{"compound": "WMo3Se2Te6", "space_group": "P3m1", "system": "neutral Se-on-Te antisite (site 5 of 6), 36-atom cell, from the pure elements", "method": "rev-vdW-DF2", "remark": "doubtful: it includes the strain energy of another functional's geometry", "formation energy E_f [eV]": -0.7}
{"compound": "TaNb5N6 (tantalum niobium nitride)", "space_group": "Pmm2", "system": "neutral nitrogen vacancy defect (site 1 of 4), 24-atom simulation cell, with respect to the elemental phases", "method": "PBEsol", "formation energy E_f [eV]": 5.0}
{"compound": "tetragonal rutile SnO2", "system": "neutral tin vacancy defect, oxygen-rich, 24 atoms/cell", "method": "PBEsol", "remark": "doubtful", "formation energy E_f [eV]": 7.1}
{"compound": "B1 MgO", "system": "neutral oxygen vacancy defect, magnesium-rich, 54 atoms/cell", "method": "PW91", "remark": "doubtful: it includes the strain energy of another functional's geometry", "formation energy E_f [eV]": 1.3}
{"compound": "BaAl4", "space_group": "I4/mmm", "system": "neutral Ba vacancy, 45-atom cell, Al-rich", "method": "PBEsol", "remark": "doubtful", "formation energy E_f [eV]": 2.0}
{"compound": "PtSeTe", "space_group": "P3m1", "system": "neutral platinum-on-tellurium antisite defect, 27-atom simulation cell, with respect to the elemental phases", "method": "PET-OMAD-S (machine-learned potential)", "formation energy E_f [eV]": 1.7}
{"compound": "ordered Na0.5Li0.5NbO3", "space_group": "R3", "system": "neutral niobium-on-lithium antisite defect, 40-atom simulation cell, with respect to the elemental phases", "method": "SevenNet-0+D3(BJ) (machine-learned potential)", "formation energy E_f [eV]": 2.3}
{"compound": "Li4BaP2 (lithium barium phosphide)", "space_group": "I4_1/amd", "system": "neutral interstitial phosphorus, 28-atom simulation cell, with respect to the elemental phases", "method": "rSCAN", "remark": "doubtful: it includes the strain energy of another functional's geometry", "formation energy E_f [eV]": 0.9}
{"compound": "In2Ga2As3Sb", "space_group": "Pm", "system": "neutral As-on-Ga antisite (next to 4 As), 32-atom cell, from the pure elements", "method": "WC", "remark": "doubtful: it includes the strain energy of another functional's geometry", "formation energy E_f [eV]": 1.7}
{"compound": "BC8 Ge", "system": "neutral germanium vacancy, 32-atom simulation cell, with respect to the elemental phases", "method": "PET-OMat-S (machine-learned potential)", "formation energy E_f [eV]": 1.3, "experimental value": "Ge (Fd-3m): vacancy formation energy = 192.9 kJ/mol"}
{"compound": "GaAlO3", "space_group": "P1", "system": "neutral Ga-on-Al antisite (6-fold site), 30-atom cell, from the pure elements", "method": "PBE+D3", "remark": "doubtful: it includes the strain energy of another functional's geometry", "formation energy E_f [eV]": 2.8}
{"compound": "Sc2Ge2Te5", "space_group": "P-3m1", "system": "neutral copper interstitial defect, 36-atom simulation cell, with respect to the elemental phases", "method": "PET-OMat-S (machine-learned potential)", "remark": "doubtful: it includes the strain energy of another functional's geometry", "formation energy E_f [eV]": 0.5}
{"compound": "ordered GaTe0.5Se0.5", "system": "neutral tellurium-on-gallium antisite defect (next to 1 Ga and 3 Te) in a sheet, 36-atom simulation cell, with respect to the elemental phases", "method": "PBE", "remark": "doubtful: it includes the strain energy of another functional's geometry", "formation energy E_f [eV]": 2.4}
{"compound": "AlBN2", "space_group": "P3m1", "system": "neutral nitrogen vacancy defect (next to 1 Al and 3 B), 36-atom simulation cell, with respect to the elemental phases", "method": "MACE-MPA-0 (machine-learned potential)", "formation energy E_f [eV]": 3.8}
{"compound": "AgInSTe", "space_group": "R3m", "system": "neutral indium vacancy defect, 28-atom simulation cell, with respect to the elemental phases", "method": "PBE+D3", "remark": "doubtful: it includes the strain energy of another functional's geometry", "formation energy E_f [eV]": 1.5}
{"compound": "TaMo2B6 (tantalum molybdenum boride)", "space_group": "P6/mmm", "system": "neutral boron vacancy defect (site 2 of 2), 36-atom simulation cell, with respect to the elemental phases", "method": "MACE-MPA-0 (machine-learned potential)", "formation energy E_f [eV]": -0.2}
{"compound": "wurtzite AlN", "system": "neutral interstitial nitrogen, nitrogen-rich, 36 atoms/cell", "method": "PET-OMat-S+D3(BJ) (machine-learned potential)", "formation energy E_f [eV]": 4.6}
{"compound": "ZnSiN2", "space_group": "P3m1", "system": "neutral silicon vacancy defect, 36-atom simulation cell, with respect to the elemental phases", "method": "PBE", "formation energy E_f [eV]": 4.5}
{"compound": "HfTaTe4 (hafnium tantalum telluride)", "space_group": "P-3m1", "system": "neutral hafnium vacancy defect, 24-atom simulation cell, with respect to the elemental phases", "method": "PET-OMat-S (machine-learned potential)", "remark": "doubtful: it includes the strain energy of another functional's geometry", "formation energy E_f [eV]": 3.8}
{"compound": "Hf3Zr4Sn intermetallic", "space_group": "Pmm2", "system": "neutral hafnium vacancy defect (site 3 of 3), 32-atom simulation cell, with respect to the elemental phases", "method": "PBE", "formation energy E_f [eV]": 2.5}
{"compound": "ordered Hf0.25Zr0.75O2", "space_group": "P-42m", "system": "neutral hafnium-on-zirconium antisite defect (site 2 of 2), 24-atom simulation cell, with respect to the elemental phases", "method": "MACE-MPA-0+D3(BJ) (machine-learned potential)", "formation energy E_f [eV]": -0.6}
{"compound": "SnC (tin carbide)", "space_group": "P6_3mc", "system": "neutral tin vacancy defect (site 1 of 2), (0001) biaxial strain ε = +0.8%, 32-atom cell, Sn-rich limit", "method": "PBEsol", "formation energy E_f [eV]": 6.2}
{"compound": "Rh", "space_group": "Fm-3m", "system": "neutral O interstitial, 27-atom cell, from the pure elements", "method": "PBE", "formation energy E_f [eV]": 1.8}
{"compound": "ordered CdTe0.5Se0.5", "space_group": "C222", "system": "neutral cadmium vacancy defect, 32-atom supercell under -3.6% (110) biaxial strain ({100} of the parent cubic lattice), pure-element chemical potentials", "method": "PET-MAD-S 1.6 (machine-learned potential)", "formation energy E_f [eV]": 2.4}
{"compound": "CuAu-I-type GaAs0.5Sb0.5", "system": "neutral gallium vacancy defect, 32-atom simulation cell, with respect to the elemental phases", "method": "PBEsol", "remark": "doubtful", "formation energy E_f [eV]": 2.3}
{"compound": "α-PbO2-type GeO2", "space_group": "Pbcn", "system": "neutral O vacancy, 24-atom cell, Ge-rich", "method": "PET-OMAD-S (machine-learned potential)", "formation energy E_f [eV]": 1.9}
{"compound": "InAl2P3 (indium aluminum phosphide)", "space_group": "Pmm2", "system": "neutral phosphorus vacancy defect (site 4 of 4), 24-atom simulation cell, with respect to the elemental phases", "method": "PBE", "formation energy E_f [eV]": 4.3}
{"compound": "ordered In0.6Ga0.4As0.6Sb0.4", "space_group": "Cm", "system": "neutral arsenic-on-indium antisite defect (next to 1 As and 3 Sb), 30-atom simulation cell, with respect to the elemental phases", "method": "r2SCAN+D4", "remark": "doubtful: it includes the strain energy of another functional's geometry", "formation energy E_f [eV]": 1.4}
{"compound": "Cd6SSe5", "space_group": "R3", "system": "neutral cadmium vacancy defect (site 4 of 4), 24-atom simulation cell, with respect to the elemental phases", "method": "r2SCAN", "formation energy E_f [eV]": 4.0}
{"compound": "HfZrSi2O8", "space_group": "I-4m2", "system": "neutral Zr-on-Si antisite (site 2 of 2), 36-atom cell, from the pure elements", "method": "PBE", "formation energy E_f [eV]": 1.4}
{"compound": "MnP-type RhGe", "system": "neutral germanium-on-rhodium antisite defect, germanium-rich, 32 atoms/cell", "method": "PBEsol", "formation energy E_f [eV]": 0.7}
{"compound": "YNbO4 (yttrium niobium oxide)", "space_group": "P2_1", "system": "neutral oxygen vacancy defect (next to 2 Nb, 4 O and 2 Y), 24-atom simulation cell, with respect to the elemental phases", "method": "LDA", "formation energy E_f [eV]": 5.9}